Computed values

Cd4MgSSe4 (space group No. 44) / CAM-B3LYP / calculated band gap 4.36 eV
CLa3 (space group No. 166) / HSE06 (remark: doubtful: it includes the strain energy of another functional's geometry) / ΔHf -0.02 eV/atom
Al2CuPtTi2 (space group No. 187) / LDA / density of states within about 0.2 eV of the Fermi energy 0.863 states/eV per atom
BaTiAs2O8 (space group P-3m1) / PBEsol / volume per atom 15.2 Å³/atom
LaSiZn (space group No. 194) / r2SCAN+D4 / ΔHf -0.74 eV/atom
C4Mo3W (space group No. 25) / PBEsol / calculated band gap 0.00 eV
CuRu5 (space group No. 189) / r2SCAN / density of states within about 0.2 eV of the Fermi energy 0.833 states/eV per atom / direction-averaged Drude plasma frequency 4.388 eV / in-plane Drude plasma frequency 4.278 eV / ωp ∥ c 4.598 eV / orientationally averaged ρλ figure of merit 9.840 10⁻¹⁶ Ω m² / bulk resistivity × MFP, basal plane 10.57 10⁻¹⁶ Ω m²
trigonal GeSb4Te7, -0.75% uniaxial strain along [11-20] / B1WC (remark: doubtful) / calculated band gap 0.79 eV [measured: GeSb4Te7 (amorphous): optical gap = 0.5 eV (film, optical transmission)]